Calculated properties

With LAK, we obtain for the point defect N_{B} (site 1 of 2) in YSc3B8 (#191) (1 out of 16) (remark: doubtful: it includes the strain energy of another functional's geometry) a substitution energy E_sub of 1.00 eV.
With LAK, we obtain for the (100) surface plane of ordered In0.5Ga0.5S (#31) (3.8 Å slab) (remark: doubtful: it includes the strain energy of another functional's geometry) a surface energy γ of 0.16 J m-2.
Calculations on the (001) surface plane of Mg2Ag (#139) (10.1 Å slab) with DFT (PBEsol) yield a WF of 3.44 eV.
With DFT-LDA, we obtain for the neutral point defect Vac_{Ba} in BaAgAs (#194) (24-atom supercell, referenced to the pure elements) (remark: doubtful: it includes the strain energy of another functional's geometry) an E_form of 4.48 eV.